{"formula": "wurtzite BP", "sg": "P63mc", "case": "Mn substituting for B, 1 in 36", "xc": "DFT (PBEsol)", "total magnetic moment per cell [Bohr magnetons]": 4, "maximum local spin moment [Bohr magnetons]": 2.879}
{"formula": "Ti3Co3RuAl", "sg": "No. 20", "xc": "r²SCAN+rVV10", "magnetic moment [μB per atom]": 0.25}
{"formula": "K2UO4(001) slab", "sg": "No. 139", "case": "6.6-Å-thick slab", "xc": "DFT (r2SCAN)", "ionization potential (IP) [eV]": 4.10}
{"formula": "Mn2TiS4", "sg": "No. 8", "xc": "PET-OMat-S (machine-learned potential)", "bulk modulus B_0 [GPa]": 44}
{"formula": "Ni3GeSi2", "case": "(001) film, about 8 Å thick ({101} on the underlying tetragonal axes)", "xc": "DFT (PBEsol)", "calculated band-gap energy [eV]": 0.00}
{"formula": "MgPd4Zn2Ga", "sg": "P4/mmm", "case": "neutral Ga vacancy, 32-atom cell, from the pure elements", "xc": "vdW-DF-cx", "remark": "doubtful: it includes the strain energy of another functional's geometry", "E_f [eV]": 1.96}
{"formula": "LiZrRhPb", "sg": "F-43m", "case": "(110) surface, 11.5 Å film", "xc": "r²SCAN+SOC", "WF [eV]": 3.15}
{"formula": "inverse Heusler Fe2CoSi", "sg": "F-43m", "case": "(110) surface, 7.8 Å film", "xc": "DFT (PBEsol)", "WF [eV]": 4.95}
{"formula": "SrNi2ZnF8(100) slab", "sg": "No. 65", "case": "10.2-Å-thick slab", "xc": "DFT (r2SCAN)", "ionization potential (IP) [eV]": 7.38}
{"formula": "FePtNi", "case": "film with its surfaces parallel to the (100) planes, around 8 Å in thickness, indices relative to the ordered structure's axes", "xc": "optB86b-vdW", "WF [eV]": 5.23}
{"formula": "NbFeNiGa", "sg": "No. 216", "case": "neutral Fe vacancy, 32 atoms/cell", "xc": "PBEsol+DMFT", "long-time d-shell moment in the paramagnet (maximum over sites) [Bohr magnetons]": 1.075, "maximum short-time (τ = 0) d-shell moment [Bohr magnetons]": 1.935}
{"formula": "Zn3SeTe2(010) slab", "sg": "No. 9", "case": "6.3-Å-thick slab", "xc": "GAM", "remark": "doubtful: it includes the strain energy of another functional's geometry", "surface energy per unit area [J m⁻²]": 0.24}
{"formula": "Hf2Au3Cu", "sg": "P4mm", "case": "(110) surface, 7.4 Å film", "xc": "DFT (r2SCAN)", "average nearest-neighbor distance ⟨d_NN⟩ [Å]": 2.784, "film thickness measured between the outermost atomic centers [Å]": 5.065, "shortest interatomic distance [Å]": 2.717}
{"formula": "TiCu8", "sg": "No. 139", "xc": "PBEsol+DMFT", "long-time d-shell moment in the paramagnet (maximum over sites) [Bohr magnetons]": 0.400, "maximum short-time (τ = 0) d-shell moment [Bohr magnetons]": 1.693, "quasi-particle mass in units of the bare band mass": 1.164}
{"formula": "Ga13C2", "sg": "No. 166", "xc": "PET-OMat-S (machine-learned potential)", "elastic stiffness coefficient c44 [GPa]": 31.31, "VRH Poisson's ratio": 0.255, "longitudinal wave speed c_L in a polycrystal [km/s]": 4.546, "transverse sound velocity v_t of the polycrystalline aggregate [km/s]": 2.607, "Debye temperature derived from elastic moduli [K]": 315.1}
{"formula": "Ca2MgNi4Sb3", "sg": "P-4m2", "case": "neutral Mg interstitial, 30-atom cell", "xc": "r²SCAN+rVV10", "density of states N(E) averaged over approximately E_F ± 0.4 eV [states/eV per atom]": 0.443}
{"formula": "Nb3Ge2", "sg": "P4/mbm", "xc": "PET-OMat-S (machine-learned potential)", "mean atomic volume [A^3/atom]": 17.0}
{"formula": "LaAu2In(10-10) slab", "sg": "No. 194", "case": "12.5-Å-thick slab", "xc": "BEEF-vdW", "WF [eV]": 3.68}
{"formula": "CrSi2(010) slab", "sg": "No. 70", "case": "9.5-Å-thick slab", "xc": "DFT (LDA)", "maximum local spin moment [Bohr magnetons]": 0.941}
{"formula": "Sr2Pt3Sn", "sg": "R-3m", "case": "La substituting for Sr, 1 in 8", "xc": "MS2", "remark": "doubtful: it includes the strain energy of another functional's geometry", "energy of substitution [eV]": -0.69}
{"formula": "MgSc2SnO6", "sg": "No. 164", "xc": "rigid-ion Morse (force field)", "remark": "without LO-TO splitting", "highest-frequency Γ mode without LO–TO splitting [1/cm]": 903}
{"formula": "Sc3Co2Pd", "sg": "No. 123", "xc": "hybrid DFT (HSE06)", "calculated band-gap energy [eV]": 0.00}
{"formula": "Sn3Ge3Si2", "sg": "Pm", "case": "In substituting for Sn (next to 3 Ge and 1 Sn), 1 in 12", "xc": "DFT (r2SCAN)", "density of states N(E) averaged over approximately E_F ± 0.4 eV [states/eV per atom]": 0.134}
{"formula": "gamma-MoC", "sg": "No. 187", "case": "substitutional Pt impurity at the Mo site, substitution level 1/18", "xc": "hybrid DFT (HSE06)", "energy of substitution [eV]": 3.21}